Calculated properties

| crystal | symmetry | theory | bandgap calculated with ACBN0 [eV] |
|---|---|---|---|
| ZnAl3TiN5 | P3m1 | PBE with ACBN0's U's | 1.71 |